Na3LiAgCl3Br2 (space group Imm2); r2SCAN+rVV10; average volume per atom 21.9 Å³/atom
Cu2BrCl (space group P-4m2); HSEsol (remark: doubtful: it includes the strain energy of another functional's geometry); E_mix (ref. CuCl and CuBr, both F-43m) 4.451 meV atom⁻¹
WMoTe4 (space group C2/m), sheet, 1 layer; r²SCAN; calculated lowest direct band-gap energy E_dir 1.200 eV
Ti2HgSn (space group Pmmm); DFT-LDA; DOS near E_F (about ±0.2 eV) 0.787 states/eV per atom; average Fermi velocity 3.102 10⁵ m/s